rev-vdW-DF2 run on antiparallel bilayer of CdI2-type ZnBr2 on ZrS2 in AbC CbA stacking, registry given bottom first, anions in caps, strained to a shared lattice constant a (remark: not checked against measurements; sensitive to the choice of valence shells) finished: total energy relative to the AbC AcB stacking = 61.29 meV per unit cell, perpendicular distance between facing atomic planes of neighbouring layers = 3.635 Å
HSE06-D3(BJ) on r2SCAN+rVV10 geometries run on SnSSe-on-PtSe2 bilayer with the SnSSe layer ordered S-Sn-Se upward, in the intermediate stacking midway between AbC AcB and AbC BaC, registry given bottom first, anions in caps, strained to a shared lattice constant a (remark: not checked against measurements; sensitive to the layer spacing, which this method didn't relax) finished: total energy relative to the AbC AcB stacking = 24.55 meV per unit cell